| Crystal | Space group | Functional | Result |
|---|---|---|---|
| SrPdCuSn2 | I-4m2 | DFT-r2SCAN | unscreened plasma energy of free electrons 5.51 eV; least unscreened plasma energy over polarisations 5.24 eV; lowest plasmon 12.27 eV; plasmonic quality −ε1/ε2 at 633 nm 0.32; sunlight absorbed by an opaque piece 41 %; daylight through a 10 nm film 44 % |
| Rb2PaF7 | C2/c | DFT-r2SCAN | distance to the next valence band 0.00 eV |
| Sr2Pd2Si | C2/c | DFT-r2SCAN | mean Bader basin volume (Sr) 19.9 Å³; mean Bader basin volume (Pd) 26.7 Å³; mean Bader basin volume (Si) 24.4 Å³ |
| CoFe2Br8 | C2/m | r2SCAN+U+rVV10 | calculated band gap 2.00 eV |
| CaNi3PtB | P6/mmm | DFT-r2SCAN | electrons per atom (filled shells, Ni 3d) 8.9; band centre from the Fermi level (filled shells, Ni 3d) -1.92 eV; electrons per atom (filled shells, Pt 5d) 9.2; band centre from the Fermi level (filled shells, Pt 5d) -2.92 eV; electrons per atom (filled shells, B 2p) 2.8; band centre from the Fermi level (filled shells, B 2p) -4.27 eV |
| C8H5NOS2 | Pna21 | r2SCAN+rVV10 | electrons per atom (filled shells, N 2p) 3.6; band centre from the valence band top (filled shells, N 2p) -3.69 eV; electrons per atom (filled shells, S 3p) 3.8; band centre from the valence band top (filled shells, S 3p) -3.47 eV |
| Al(IO3)3 | P63 | DFT-r2SCAN | electrons per atom (filled shells, Al 3p) 0.7; band centre from the valence band top (filled shells, Al 3p) -4.58 eV; electrons per atom (filled shells, I 5p) 2.2; band centre from the valence band top (filled shells, I 5p) -4.95 eV; electrons per atom (filled shells, O 2p) 5.0; band centre from the valence band top (filled shells, O 2p) -2.25 eV |
| ScZrPt2Zn2 | P-3m1 | DFT-r2SCAN | nearest neighbours (Pt–Zn) 2.54 Å; nearest neighbours (Sc–Zn) 2.94 Å; nearest neighbours (Zr–Pt) 2.94 Å |
| Ba5Pd2Bi | I4/mcm | DFT-r2SCAN | nearest neighbours (Pd–Pd) 3.11 Å; nearest neighbours (Ba–Pd) 3.35 Å; nearest neighbours (Ba–Bi) 3.75 Å |
| LaMgAuGa | F-43m | DFT-r2SCAN | electrons per atom (filled shells, La 5d) 2.7; band centre from the Fermi level (filled shells, La 5d) -2.61 eV; electrons per atom (filled shells, La 4f) 0.2; band centre from the Fermi level (filled shells, La 4f) -2.06 eV; electrons per atom (filled shells, Au 5d) 9.6; band centre from the Fermi level (filled shells, Au 5d) -4.75 eV |
| NbVSi4 | P2 | DFT-r2SCAN | plasma frequency 2.85 eV; rms Fermi velocity 3.14 ×10⁵ m/s; resistivity times mean free path 21.9 ×10⁻¹⁶ Ω m²; lowest plasma frequency 2.42 eV; highest plasma frequency 3.48 eV; resistivity times mean free path along best axis 20.5 ×10⁻¹⁶ Ω m² |
| CaMnO2 | P4/mmm | r2SCAN+U | electrons per atom (filled shells, Mn 3d) 5.2; band centre from the valence band top (filled shells, Mn 3d) -2.49 eV; electrons per atom (filled shells, O 2p) 5.3; band centre from the valence band top (filled shells, O 2p) -2.33 eV |
| brownmillerite Ca2Fe2O5 | - | r2SCAN+U | mean electron effective mass 14.00 m_e |
| V2OF8 | P2/c | r2SCAN+rVV10 | electron density of states mass 15 m_e; effective density of conduction states at 300 K 1.5e+21 per cm³; distance to the next conduction band 0.00 eV; hole mass 20 m_e; hole density of states mass 14 m_e; effective density of valence states at 300 K 1.3e+21 per cm³ |
| Hf3Zr3NiSn2 | P-62m | DFT-r2SCAN | calculated band gap 0.00 eV |
| TiZn | P4/mmm | DFT-r2SCAN | field gradient Vzz (Ti) 1.94 ×10²¹ V/m²; field gradient's asymmetry (Ti) 0.00; quadrupole coupling size (Ti) 11.6 MHz; highest NQR line (Ti) 2.48 MHz; field gradient Vzz (Zn) -4.21 ×10²¹ V/m²; field gradient's asymmetry (Zn) 0.00 |